First-principles data

Calculations on gaseous ZrF3⁻ (singlet, anion of: zirconium trifluoride) with ωB97X-D3(BJ) yield a harmonic frequency 1 of 6 (lowest to highest) of 94 cm-1, a harmonic frequency 2 of 6 (lowest to highest) of 129 cm-1, a harmonic frequency 3 of 6 (lowest to highest) of 133 cm-1, a harmonic frequency 4 of 6 (lowest to highest) of 559 cm-1, a harmonic frequency 5 of 6 (lowest to highest) of 597 cm-1 and a harmonic frequency 6 of 6 (lowest to highest) of 597 cm-1.

Calculations on Ti on Si's site next to interstitial C in 4H-SiC [P63mc] (4H polytype, charge 0, Cs symmetry, local vibrational mode: the highest of 3, mainly a stretch of C-C) with PBEsol at r²SCAN's lattice yield a harmonic frequency ω of 1511 cm-1.

Calculations on the band of the bend of OH bonded to three In (the higher in wavenumber of 2 such; one mode per cell) at the reacting site after the step O-H* + HfCl4 → O-HfCl3* + HCl on hydroxylated (111) facet of bixbyite-structured In2O3 with 3.4 bridged OH groups/nm² (1.8 nm² per periodic cell) with DFT-PBEsol (remark: such values missed their lab check in r2SCAN+rVV10; the product may have lower forms) yield a harmonic frequency ω of 853 cm-1.

With r²SCAN+rVV10, we obtain for the band of the rock of SiH3 bonded to Ge (4 modes per cell) at the reacting site after the step Si2H6(g) → SiH3* + SiH3* (at the two atoms of one dimer (bare Ge and bare Ge)) on (2×1) Si(001) with H termination everywhere else (2.4 nm² per periodic cell) (remark: the product may have lower forms) an intensity-weighted mean harmonic frequency of 511 cm-1 and a harmonic frequency ω of the deuterated analog (D for H) of 382 cm-1.

With HSE06 at r²SCAN's lattice, we obtain for interstitial O (O_i) in alpha-quartz SiO2 (charge 0, C1 symmetry, local vibrational mode: the 2nd highest of 2, mainly a stretch of Si-O, in a phonon gap) (remark: its lab check passed, but had no case like this; may lie within the host's longitudinal optical band) a harmonic frequency ω of 902 cm-1.

With r²SCAN+rVV10, we obtain for the band of the rock of OH2 bonded to Zn (mixed with the wag of OH2 bonded to Zn; bend of OH bonded to three Zn; 4 modes per cell) on hydroxylated wurtzite ZnO(10-10), with 3.0 terminal OH, 3.0 bridging OH and 3.0 H2O per nm² (1.3 nm² cell) (remark: such values missed their lab check in r2SCAN+rVV10) an intensity-weighted mean harmonic frequency of 1026 cm-1 and a harmonic frequency ω of the deuterated analog (D for H) of 736 cm-1.

With r²SCAN+rVV10, we obtain for the band of the O-H stretch of hydrogen-bonded OH bonded to two Hf (2 modes per cell) at the reacting site before the step O-H* + HfCl4 → O-HfCl3* + HCl on hydroxylated m-HfO2(-111) with 2.3 terminal and 2.3 bridging OH groups per nm² (1.3 nm² per periodic cell) (remark: such values missed their lab check in r2SCAN+rVV10) an intensity-weighted mean harmonic frequency of 3113 cm-1 and a harmonic frequency ω of the deuterated analog (D for H) of 2271 cm-1.

Calculations on the band of the bend of AsH bonded to As and two Ga (the lower in wavenumber of 2 such; 4 modes per cell) on GaAs(100)-(2×2), ending in As dimers with one H each (1.3 nm² per periodic cell) with DFT-PBEsol yield an intensity-weighted mean harmonic frequency of 521 cm-1.

Calculations on Si on Ga's site next to Zn on Ga's site in InGaZnO4 [P2/m] (Ga and Zn ordered in rows, charge 0, C1 symmetry, local vibrational mode: the highest of 4) with DFT-r2SCAN (remark: its lab check passed, but had no case like this) yield a harmonic frequency ω of 912 cm-1, a wavenumber ν̃ in the harmonic approximation (Si-30 replacing Si-28 on the defect's Si site) of 899 cm-1 and a harmonic frequency ω with an O atom 1.63 Å away from the defect's Si labeled as ¹⁸O instead of ¹⁶O of 897 cm-1.

With DFT-HSE06, we obtain for the vacancy-H pair (V_B–H_i) in h-BN (at the measured lattice, charge -1, C2v symmetry, local vibrational mode: the only one, mainly a stretch of N-H) a harmonic frequency ω of 3291 cm-1.

Calculations on the F-H pair (F_O–H_i) in baddeleyite (ZrO2) (charge 0, at a 3-fold site of O, C1 symmetry, local vibrational mode: the 2nd highest of 3) with RPBE at r²SCAN's lattice yield a harmonic vibrational frequency (72-site supercell, single k-point) of 1302 cm-1.

With DFT-r2SCAN, we obtain for the Fe-N pair (Fe_Ga–N_i) in wurtzite GaN [P63mc] (charge -1, Cs symmetry, local vibrational mode: the 2nd highest of 3) (remark: may lie within the host's longitudinal optical band) a harmonic frequency ω of 770 cm-1 and a ν̃_harm (¹⁴N → ¹⁵N at the defect's N) of 763 cm-1.

With DFT-r2SCAN, we obtain for the Cl-N pair (Cl_S–N_S) in 2H-WS2 (2H polytype, at the measured lattice, charge 0, C3v symmetry, local vibrational mode: the 3rd highest of 3, mostly of atoms other than the defect's N, in a phonon gap) (remark: its lab check passed, but had no case like this) a harmonic frequency ω of 199 cm-1 and a ν̃_harm (¹⁴N → ¹⁵N at the defect's N) of 199 cm-1.

With r²SCAN+rVV10, we obtain for a gain peak (mostly the symmetric N-H stretch of weakly hydrogen-bonded NH2 bonded to Al; the higher in wavenumber of 2 such) in the infrared difference spectrum (after less before, reacting groups only, field normal to the surface, 20 cm-1 line width) of the step N-H* + MoO2Cl2 → N-MoO2Cl* + HCl on NH2/H-terminated AlN(10-10) (one NH2 on each surface Al, one H on each surface N) (0.9 nm² per periodic cell) (remark: the product may have lower forms) a harmonic frequency ω of 3470 cm-1.

Calculations on gaseous RhBr2 (name: rhodium dibromide) with ωB97X-D3(BJ) yield a harmonic frequency 1 of 4 (lowest to highest) of 46 cm-1, a harmonic frequency 2 of 4 (lowest to highest) of 46 cm-1, a harmonic frequency 3 of 4 (lowest to highest) of 221 cm-1 and a harmonic frequency 4 of 4 (lowest to highest) of 336 cm-1.

Calculations on the Ge-H pair (Ge_Si–H_i) in beta-Si3N4 (charge -1, Cs symmetry, local vibrational mode: the highest of 2, mainly a stretch of N-H) with DFT-r2SCAN yield a harmonic frequency ω of 3537 cm-1, a wavenumber ν̃ in the harmonic approximation for ²H on the defect's H site of 2582 cm-1 and a harmonic LVM frequency for ¹⁵N instead of ¹⁴N at one nitrogen located 1.01 Å from the defect hydrogen of 3530 cm-1.